First-principles data

ωB97X-D3(BJ) gives gaseous TiH3Cl⁺ (doublet, rearranged, cation of: chlorotrihydridotitanium) a Hirshfeld partial charge on titanium of 0.89 e, an algebraically smallest Hirshfeld charge of an individual hydrogen atom of -0.09 e, a most positive Hirshfeld charge on a single H atom of 0.11 e, a Hirshfeld partial charge on chlorine of 0.00 e, a spin population (Hirshfeld) of the titanium atom of 1.00 and a lowest Hirshfeld spin population among the hydrogen atoms of -0.01.

rev-vdW-DF2 predicts that an ordered monolayer of the phosphonic acid C8H19O3P (R-PO(OH)2 → RPO3H* + ½ H2, R = octyl) on bare W(110) (3.54 molecules per nm², 1 per cell) (remark: this kind of calculation missed its lab check) has a d_SAM (top uncoated-surface atom to top adsorbate atom, excl. H) of 9.7 angstrom.

r2SCAN+rVV10//rev-vdW-DF2 predicts that the CCH(O)CH2CH2CCHCHCH ring adsorbed on Rh(111) (remark: the same calculation in rev-vdW-DF2 missed its lab check; the slab's lower magnetic state isn't used) has a reaction energy to form it from the gases H2O, CH4 and H2 of 7.86 eV.

PBEsol predicts that wurtzite-type GaN with zinc substituted on 16.7% and silicon on 16.7% of the cation sites ((0001) film, εxx = εyy = -2%, single SQS cell (Ga32Zn8Si8N48)) (remark: the same calculation in r2SCAN+rVV10 missed its lab check) has an ε∞,⊥ of 5.67 and an ε∞ (E ∥ c) of 6.02.

ωB97M-V//r2SCAN+rVV10 gives the reaction O-H* + SiMe2(NMe2)2 → O-SiMe2(NMe2)* + HNMe2 (SiMe2(NMe2)2 = bis(dimethylamino)dimethylsilane) on hydroxylated monoclinic ZrO2 (-111) surface with a bridging OH density of 4.5 nm⁻² (surface cell area 1.33 nm²) (remark: not checked against measurements) an adsorbed-product state energy with respect to the isolated reactants of -2.09 eV, a reaction energy to the fully separated products, referenced to the separated reactants of -1.60 eV and a product desorption energy of 0.48 eV.

r2SCAN+rVV10 gives a surface Ru atom (bonded to 9 Ru, and to C of the adsorbate; 1.1 Å below the adsorbate-free surface's top heavy atom) beside intact adsorbed CO on Ru(0001) with a quarter monolayer of atomic oxygen adsorbed at hcp hollows in a (2×2) arrangement (adsorbate coverage of 0.99 per nm²) a shortest Ru–Ru bond of 2.65 angstrom, a largest bond length d(Ru–Ru) of 2.71 angstrom and a Ru(surface)-C(adsorbate) bond distance of 1.89 angstrom.

vdW-DF2 predicts that SiCl2 adsorbed on bare Cu(111) (coverage 1.14 per nm², intact) (remark: at best metastable, as a reacted form is lower in r2SCAN+rVV10) has a shortest adsorbate–surface Si–Cu distance of 2.36 angstrom.

ωB97M-V//ωB97X-D3(BJ) gives the gas-phase release of a singly charged chlorine cation from TiClBr3⁺ to form TiBr3 (remark: not checked against measurements) a dissociation energy (T = 0 K) of 6.20 eV.

PBEsol ΔSCF on r2SCAN geometries gives an O atom (bonded to 3 Ti at 2.03 to 2.64 Å and 2 Hf at 2.14 to 2.27 Å; 2.3 Å from the defect's centre; 1.5 Å into the orthorhombic Hf0.5Zr0.5O2 from the electrode's outer plane that the polarization points towards) at F on O's site (2.0 Å into the orthorhombic Hf0.5Zr0.5O2 from the electrode's outer plane that the polarization points towards) in a stack of TiN(111)/o-Hf0.5Zr0.5O2/TiN(111) heterostructure with extra O at an areal density of 5.6 nm⁻² (remark: atoms' shifts narrowly missed their lab check; one small model of the interface; the oxide has a head-to-head domain wall; the oxide's binding energies are probably too high) an O 1s CEBE (zero at EF, scale calibrated to one measured line) of 531.32 eV.

PBE0-D3(BJ) on r2SCAN+rVV10 geometries predicts that one H2O molecule in amorphous Y2O3 (at one cell's lowest site, centred 2.45 Å from the nearest atom of the undisturbed glass, closest contact H to O 1.54 Å) (remark: not checked against measurements; a learned potential made the glass; for the intact gas, which may also react with the glass) has a solution energy (relative to the free gas, negative if bound) of -1.17 eV.

LAK on r2SCAN geometries predicts that an O atom (bonded to 1 In and 3 Zn; 3.71 Å from the defect) at interstitial H (charge +1; as a hydroxyl; nearest metals In at 2.6 Å, In at 2.6 Å, Zn at 2.8 Å, In at 2.8 Å and Zn at 3.0 Å) in low-density a-InGaZnO4 model with ρ = 4.75 g·cm⁻³ (remark: such values missed their lab check; a learned potential made the glass) has a ¹⁷O quadrupolar coupling constant C_Q of 2.79 MHz.

r2SCAN gives an O atom (neighbours Ga at 1.95 Å (which has 5 O), Zn at 2.00 Å (4 O), In at 2.10 Å (5 O), In at 2.35 Å (6 O)) in amorphous In-Ga-Zn-O (In:Ga:Zn = 3:1:1) (pristine, quenched model 2) (remark: not checked against measurements; a learned potential made the glass) an initial-state O 1s core-level shift (CLS) from the mean O binding energy in the defect-free film of 0.43 eV.

LDA gives Zr-doped SrTiO3 perovskite (6 Zr replacing Ti per 8 f.u.) (single SQS, zero stress, space group P21, pseudocubic axes with a ≤ b ≤ c) (remark: the same calculation in PBEsol on the r2SCAN+rVV10 structure missed its lab check) an optical dielectric constant ε_opt (E ∥ a) of 4.96, a high-frequency dielectric constant along b of 4.98 and an optical permittivity ε∞ along c of 4.84.

RPBE on r2SCAN geometries gives platinum impurity atoms dissolved in AlRu (Pm-3m) (element-rich limits at μi = μi(pure element) or where a vacancy formation energy reaches zero, other compounds neglected) (remark: the same calculation in r2SCAN missed its lab check) a Q (V_Ru mechanism, equilibrium, Ru-rich, from the most stable site) of 3.71 eV and an equilibrium activation energy Q for diffusion via Ru vacancies in the Al-rich limit, measured from its lowest-energy site of 2.44 eV.

r2SCAN+rVV10 predicts that ClF3 adsorbate on a bare β-Ga2O3(010) slab (intact molecule, surface coverage 0.73 nm^-2) (remark: the surface is metastable, as it has a lower form; at best metastable, as a reacted form is lower in r2SCAN+rVV10) has a shortest adsorbate–surface F–Ga distance of 2.07 angstrom and a largest change in d(Cl–F) from the free to the adsorbed molecule of 0.145 angstrom.

scalar-relativistic LDA gives the isolated neutral Br–La diatomic system (different orbitals for different spins, lowest state found) (remark: unlike r2SCAN's) a net number of unpaired electrons at 2.2 Å of 0.00 and a net number of unpaired electrons at 2.4 Å of 0.00.

PBE0-D3(BJ)//ωB97X-D3(BJ) predicts that gas-phase negative ion formation via e⁻ + CF3Cl → CF3 + Cl⁻ (remark: not checked against measurements) has a thermochemical threshold Eth(0 K) of 0.10 eV.

scalar-relativistic r2SCAN predicts that the isolated neutral Si–Au diatomic system (lowest-energy state found, μ > 0 for Au(δ+) polarity) has a dipole moment at R = 2 Å of 0.55 D.

rev-vdW-DF2 predicts that the reaction of adsorbed RhCl(PF3)2 with adsorbed SiH3 to form adsorbed Rh(PF3)2 and SiH3Cl on silicon-terminated RhSi(011) (MnP-type structure with b < a < c) has a rhodium-chlorine distance in the activated complex (bond being broken) of 3.52 angstrom, a d(Cl–Si) at the transition state for the incipient bond of 2.14 angstrom, a TS imaginary mode frequency with a frozen slab (absolute value) of 12 cm-1, a net Bader charge on the adsorbate in the activated complex of -0.40 e and a ZPVE correction to the forward barrier height of -0.01 eV.

CCSD(T)-corrected RPA+rSE//r2SCAN+rVV10 predicts that SiMe3(OMe) adsorbed on Si(100)-(2×1), with one Cl on each dimer atom (intact molecule, surface coverage 0.85 nm^-2) (remark: not checked against measurements) has an adsorption energy E_ads (negative = exothermic) of -0.36 eV.

ωB97M-V//ωB97X-D3(BJ) predicts that the gas-phase dissociative electron attachment e⁻ + ZrCpF3 → ZrCpF2⁻ + F (remark: not checked against measurements) has a thermochemical threshold Eth(0 K) of 6.00 eV.

ωB97M-V//PBE0-D3(BJ) predicts that gaseous TaMe3 (remark: spin-contaminated; a ground state's spin is unsure) has a ΔEST (ET − ES) of 8.1 kJ mol⁻¹.

r2SCAN+rVV10 predicts that a short-circuited Mo(110)/wurtzite AlN(0001)/Mo(110) capacitor (8 cation planes thick, bcc Mo strained to fit the film, abrupt single-domain model, polarized from bottom to top, with one N moved from the film's outermost layer into the electrode at the bottom interface, one per 42 Å², neutral cell, planes counted from the interface that the polarization points away from) (remark: not checked against measurements) has a cation–anion polar displacement along the film normal in cation plane 8 of 0.64 angstrom.

LAK on r2SCAN geometries predicts that an In atom (bonded to 5 O; 3.60 Å from the defect) at interstitial H (charge +1; as a hydroxyl; nearest metals Zn at 2.4 Å, In at 2.8 Å, Zn at 2.8 Å, Zn at 2.8 Å and In at 2.9 Å) in amorphous InZnO_x (In/Zn = 1/5) (remark: such values missed their lab check, which had only other elements; a learned potential made the glass; includes a lasting rearrangement of the glass) has a ¹¹⁵In nuclear quadrupole coupling constant (C_Q) of -170 MHz.

transition-state theory on r2SCAN-D4//PBE0-D3(BJ) gives the gas-phase reaction TaCl5 + H2O → TaCl4(OH) + HCl (remark: not checked against measurements; the barrier from the reactants' complex may be much higher) a log10 of the reaction frequency per molecule (s⁻¹) in 100 Pa of co-reactant at 200 °C of 3.1, a log10 of the reaction frequency per molecule (s⁻¹) in 100 Pa of co-reactant at 300 °C of 3.1 and a log10 of the reaction frequency per molecule (s⁻¹) in 100 Pa of co-reactant at 400 °C of 3.1.

HSE06 on r2SCAN geometries gives O_C substitutional defect at a 30° Shockley partial with Si core in SiC (F-43m) (Burgers vector 1/6⟨112⟩, line along ⟨110⟩, glide plane (111), core structure: glide set, with its core atoms paired along the line, one defect per 12.3 Å of line) (remark: the same calculation in r2SCAN missed its lab check in Si) a dislocation binding energy for a Fermi level 0.77 eV above the valence band maximum, positive if attractive of 0.42 eV and a dislocation binding energy for a Fermi level 2.23 eV above the valence band maximum, positive if attractive of 1.27 eV.

HSE06 gives O vacancy in the vicinity of the a-InGa3Zn2O8/a-Al2O3 interface (layer: amorphous Al2O3, distance from interface 1: 3.0 Å, bonded atoms: 3 Al) (remark: one site in one model; one charge is only metastable; a nearby site is lower; a lower state of another sort isn't counted; a lower structure may be missing; this method missed its lab check) a trap energy ET − EV for the +2/+1 transition, with respect to the a-InGa3Zn2O8 valence band of 3.08 eV, a trap level (+2/+1) below EC of a-InGa3Zn2O8 of -0.22 eV, a trap energy ET − EV for the +2/+1 transition, with respect to the a-Al2O3 valence band of 2.77 eV, a trap level (+2/+1) below EC of a-Al2O3 of 2.67 eV, a trap energy ET − EV for the +2/0 transition, with respect to the a-InGa3Zn2O8 valence band of 2.89 eV and a trap level (+2/0) below EC of a-InGa3Zn2O8 of -0.03 eV.

PBE0-D3(BJ)//ωB97X-D3(BJ) gives the gas-phase dissociative ionization e⁻ + ZnCl2(PMe3) → ZnCl(PMe3)⁺ + Cl + 2 e⁻ (remark: not checked against measurements) a thermochemical threshold Eth(0 K) of 9.90 eV.

RPBE predicts that 5-atom rhodium cluster on the (110) surface of tantalum (most stable structure located, not reacted with the substrate) (remark: the same calculation in r2SCAN+rVV10 missed its lab check) has an energy gain per atom on clustering of isolated adatoms (positive if clustering is favorable) of -0.09 eV, a binding energy of one atom to the rest of the adsorbed cluster, relative to an isolated adatom (positive if bound) of -0.10 eV, a ΔE per atom relative to bulk metal of -1.08 eV, a cohesive energy per atom of the adsorbed cluster, including its bonding to the surface, vs. free atoms (positive = bound) of 6.07 eV and an energy required to break up into separate 3- and 2-atom clusters on the surface of 0.03 eV.

PBE0-D3(BJ)/SMD//B3LYP-D4 predicts that the aqueous reaction HF + Sn(OH)3(OGa(OH)2(H2O)) → Ga(OH)3(H2O) + SnF(OH)3 (undissociated molecules at 1 mol/L in pure water, no explicit solvent) (remark: checked against only a few measurements; the continuum hydrates HF too weakly) has a ΔG at 25 °C of -22.5 kJ mol⁻¹.

PBE0-D3(BJ)//ωB97X-D3(BJ) predicts that the gas-phase abstraction Ni(EtCp)2 + H → Ni(cyclo[C(CHCH3)CHCHCHCH])(EtCp) + H2 (remark: the same calculation in ωB97M-V missed its lab check on activation energies) has an enthalpy barrier at 298 K with respect to the free reactants on the doublet potential energy surface of 45.9 kJ mol⁻¹.

PBE0-D3(BJ)//ωB97X-D3(BJ) gives dissociative electron attachment to gas-phase PtOF2 yielding PtF2⁻ + O (remark: not checked against measurements) a thermochemical threshold Eth(0 K) of -0.58 eV.